Calculated properties

With revM11, we obtain for K3AuO2 (Ibam, no. 72) (in the K3AgO2 lattice) a calculated lowest direct band-gap energy E_dir of 8.061 eV.
Calculations on WC2 (R-3m, no. 166) with BEEF-vdW yield a V/N of 9.3 Å³/atom.
Experiment gives GeSb4Te7 (amorphous) an optical gap of 0.5 eV (film, optical transmission). Calculations on hexagonal GeSb4Te7 (P-3m1, no. 164) (+0.75% uniaxial strain parallel to [11-20]) with B1WC (remark: doubtful) yield a calculated energy band gap of 0.74 eV.
With HSE, we obtain for MgNi2Ga (P4/mmm, no. 123) an enthalpy of formation of -0.35 eV atom⁻¹.